DFT results

Q: What does DFT (r2SCAN) give for Fe2AlB2 (Cmmm)?
A: The D_calc is 5.88 g/cc, the energy relative to competing phases is 5 meV atom⁻¹, the E_coh is 5.37 eV/atom and the electronic density of states at the Fermi level N(EF) is 0.13 per eV per atom.

Task: estimate the the study of a defect (r²SCAN, against HSE06's band edges) result for Nᵢ in tetragonal ordered Ge₀.₇₅Si₀.₂₅ (No. 115).
Answer: defect formation energy at mid-gap under the most favorable growth conditions 3.84 eV and energy to form the interstitial from its elemental reservoir at a mid-gap Fermi level 1.59 eV